| Compound | Case | Method | Remark | Log10 of the uptake rate on Cu(111) over that on hydroxylated Si3N4 (150 °C) | Log10 of the uptake rate on Cu(111) over that on hydroxylated Si3N4 (250 °C) | Log10 of the uptake rate on Cu(111) over that on hydroxylated Si3N4 (350 °C) |
|---|---|---|---|---|---|---|
| bare Cu(111) vs. the (0001) face of β-Si3N4 with 6.0 OH and 6.0 NH per nm² | initial uptake of Hf(NO3)4 with no inhibitor, precursor at 10 Pa | transition-state theory on optB88-vdW//r²SCAN+rVV10 (no better than guessing on published processes) | r2SCAN+rVV10 missed its lab check on sticking probabilities; first steps on ideal surfaces, not a film's selectivity; the slab has a lower form; this approach missed its lab check on selectivity; uptake on Cu(111) may be too high; uptake on hydroxylated Si3N4 may be too high | 0.0 | 0.3 | 1.1 |